crystal; space group; functional; V/N [A^3/atom]
TiW4; R-3m, rhombohedral; EAM (force field); 16.3